Compound, System, Functional, "Near-Fermi-level density of states (DOS, window half-width ≈ 0.4 eV) [states/eV per atom]"
TiP-type ZrAs, "Sn substituting for As (SnAs) (site 2 of 2), 1/16 substitution", PBE, 0.371